First-principles data

| formula | space group | system | method | remark | result | expt. |
|---|---|---|---|---|---|---|
| trigonal MgGeF6 | P-31c, trigonal | - | GGA-PBEsol | doubtful | mh* (harmonic average over directions) 7.877 mₑ | - |
| hexagonal SnAgZr | P-62m, hexagonal | - | PET-MAD-S 1.6 (machine-learned potential) | without LO-TO splitting | highest optical phonon frequency at Γ 179 cm-1 | - |
| monoclinic YLiBr4 | P2/m, monoclinic | +2% axial strain along [010] at fixed cross-section | HSEsol | - | theoretical bandgap energy 4.29 eV | - |
| Sn4Ge2Se3Te3 | P2/m | at 4 GPa | HSE | - | theoretical bandgap energy 0.00 eV | - |
| monoclinic CdLi2GeSe2Te2 | C2, monoclinic | - | r²SCAN | - | mass per unit volume 4.511 g/cc; mean NN distance 2.526 Å | - |
| rhombohedral CaPb2B6O12 | R-3, rhombohedral | - | r2SCAN+rVV10 | doubtful | average electron effective mass 2.68 mₑ | - |
| trigonal Cd3MgSeTe3 | P3m1, trigonal | - | r²SCAN | - | E_form -0.72 eV atom⁻¹ | - |
| monoclinic HfAl2ZnN4 | Pm, monoclinic | - | HSE06@PBE | - | theoretical minimum direct band gap 3.826 eV | - |
| L10 RhV | - | +2.25% shear deformation between [110] and [001] | r2SCAN+SOC | - | DOS near EF (about ±0.2 eV) 1.041 states/eV per atom; ⟨vF⟩ 4.508 10⁵ m/s; strain energy per atom 2.754 meV per atom; shear component of the stress tensor 2.844 GPa | - |
| orthorhombic CuCaO2 | Cmmm, orthorhombic | -1.5% (010) biaxial strain | r²SCAN | - | theoretical bandgap energy 0.00 eV | unstrained CuCaO2 (P4/mmm): band gap 1.5 eV |
| orthorhombic Pd5V | Cmmm, orthorhombic | -1.6% (100) biaxial strain | r²SCAN | - | magnetic moment per atom 0.23 Bohr magnetons per atom | - |
| trigonal IrNa2F6 | P-31m, trigonal | +1% (0001) biaxial strain | MACE-MPA-0 (machine-learned potential) | - | strain energy per atom 0.558 meV per atom; half-trace of the in-plane stress tensor (compression negative) 0.618 GPa | - |